bare W(110) slab, WCl5 adsorbed on a full inhibitor layer of (dimethylamino)trimethylsilane (bound by SiMe3(NMe2) → SiC5H14N* + ½ H2; 2.0 per nm²), surface cell area 1.48 nm² by transition-state theory on r²SCAN+rVV10 (remark: not checked against measurements; the inhibitors move aside, over an unknown barrier; with estimated vibrations) -> Arrhenius activation energy for molecular desorption (400 °C) 4.95 eV, lg(A/s⁻¹) for desorption of the undissociated molecule, T = 400 °C 17.6, log10 of the molecular desorption rate constant in s⁻¹ at 250 °C -30.2, log10 of the molecular desorption rate constant in s⁻¹ at 400 °C -19.5, log10 of the molecular desorption rate constant in s⁻¹ at 550 °C -12.8
bare Ru(0001) slab, (ethylcyclopentadienyl)(pyrrolyl)ruthenium adsorbed on a full inhibitor layer of aniline (bound by aniline → C6H6N* + ½ H2; 1.9 per nm²), less one molecule per cell,, surface cell area 1.57 nm² by transition-state theory on r²SCAN+rVV10 (remark: not checked against measurements; with estimated vibrations) -> Arrhenius activation energy for molecular desorption (250 °C) 3.67 eV, lg(A/s⁻¹) for desorption of the undissociated molecule, T = 250 °C 18.1, log10 of the molecular desorption rate constant in s⁻¹ at 150 °C -25.7, log10 of the molecular desorption rate constant in s⁻¹ at 250 °C -17.3, log10 of the molecular desorption rate constant in s⁻¹ at 350 °C -11.6
methylated amorphous SiO2 (a model of SiOCH), with 2.8 Si-CH3 and 1.4 OH per nm², carrying the product of Ru(chd)(CO)3 → Ru(chd)(CO)2* + CO, H2 adsorbed, 1.45 nm² cell by transition-state theory on ωB97M-V//r²SCAN+rVV10 (remark: not checked against measurements; one patch of a glass that a learned potential made; the slab may have a lower form) -> Arrhenius activation energy for molecular desorption (250 °C) 0.01 eV, log10 of the molecular desorption rate constant in s⁻¹ at 150 °C 12.1, log10 of the molecular desorption rate constant in s⁻¹ at 250 °C 12.2, log10 of the molecular desorption rate constant in s⁻¹ at 350 °C 12.1, log10 of the molecular desorption rate constant in s⁻¹ at 450 °C 12.1
clean amorphous HfO2, HfCl4 adsorbed on a full inhibitor layer of (dimethylamino)trimethylsilane (bound by SiMe3(NMe2) → SiC3H9* + C2H6N*; 0.8 per nm²), surface cell area 1.19 nm² by transition-state theory on HSE06-D3(BJ)//r²SCAN+rVV10 (remark: not checked against measurements; one patch of a glass that a learned potential made; with estimated vibrations) -> Arrhenius activation energy for molecular desorption (250 °C) 3.35 eV, log10 of the molecular desorption rate constant in s⁻¹ at 150 °C -22.9, log10 of the molecular desorption rate constant in s⁻¹ at 250 °C -15.2, log10 of the molecular desorption rate constant in s⁻¹ at 350 °C -10.0
a-Si3N4 with 4.3 NH2/nm² and 4.3 NH/nm², MoOF4 adsorbed, surface cell area 1.16 nm² by transition-state theory on optB88-vdW//r²SCAN+rVV10 (remark: not checked against measurements; an electron probably moves on adsorption; one patch of a glass that a learned potential made; the slab has a lower form) -> Arrhenius activation energy for molecular desorption (250 °C) 1.41 eV, log10 of the molecular desorption rate constant in s⁻¹ at 150 °C 0.3, log10 of the molecular desorption rate constant in s⁻¹ at 250 °C 3.5, log10 of the molecular desorption rate constant in s⁻¹ at 350 °C 5.7, log10 of the molecular desorption rate constant in s⁻¹ at 450 °C 7.2
a-Al2O3 slab with 7.2 surface OH per nm², TiCl4 adsorbed, surface cell area 1.11 nm² by transition-state theory on rev-vdW-DF2//r²SCAN+rVV10 (remark: not checked against measurements; one patch of a glass that a learned potential made; the slab has a lower form) -> Arrhenius activation energy for molecular desorption (250 °C) 1.16 eV, log10 of the molecular desorption rate constant in s⁻¹ at 150 °C 4.0, log10 of the molecular desorption rate constant in s⁻¹ at 250 °C 6.6, log10 of the molecular desorption rate constant in s⁻¹ at 350 °C 8.4, log10 of the molecular desorption rate constant in s⁻¹ at 450 °C 9.7
clean (100)-oriented TiN surface, MoOCl4 adsorbed on a full inhibitor layer of aniline (bound by aniline → C6H6N* + ½ H2; 4.5 per nm²), less one molecule per cell,, surface cell area 1.78 nm² by transition-state theory on rev-vdW-DF2//r²SCAN+rVV10 (remark: not checked against measurements; with estimated vibrations) -> Arrhenius activation energy for molecular desorption (400 °C) 3.50 eV, log10 of the molecular desorption rate constant in s⁻¹ at 250 °C -14.8, log10 of the molecular desorption rate constant in s⁻¹ at 400 °C -7.3, log10 of the molecular desorption rate constant in s⁻¹ at 550 °C -2.5
bare Cu(111) slab, RuO4 adsorbed on a full inhibitor layer of 2,2,6,6-tetramethyl-3,5-heptanedione (enol) (bound by Hthd → C11H19O2* + ½ H2; 1.3 per nm²), surface cell area 1.48 nm² by transition-state theory on r²SCAN+rVV10 (remark: not checked against measurements; the inhibitors move aside, over an unknown barrier; with estimated vibrations) -> Arrhenius activation energy for molecular desorption (250 °C) 4.09 eV, lg(A/s⁻¹) for desorption of the undissociated molecule, T = 250 °C 17.0, log10 of the molecular desorption rate constant in s⁻¹ at 150 °C -31.7, log10 of the molecular desorption rate constant in s⁻¹ at 250 °C -22.3, log10 of the molecular desorption rate constant in s⁻¹ at 350 °C -16.0
bare Mo(110) slab, Mo(CO)6 adsorbed on a full inhibitor layer of trimethoxy(propyl)silane (bound by Si(nPr)(OMe)3 → SiC5H13O2* + CH2O* + ½ H2; 2.0 per nm²), less one molecule per cell,, surface cell area 1.54 nm² by transition-state theory on optB88-vdW//r²SCAN+rVV10 (remark: not checked against measurements; the adsorbed molecule has taken so much charge that it has all but reacted; the inhibitors move aside, over an unknown barrier; with estimated vibrations) -> Arrhenius activation energy for molecular desorption (250 °C) 4.90 eV, log10 of the molecular desorption rate constant in s⁻¹ at 150 °C -37.8, log10 of the molecular desorption rate constant in s⁻¹ at 250 °C -26.7, log10 of the molecular desorption rate constant in s⁻¹ at 350 °C -19.1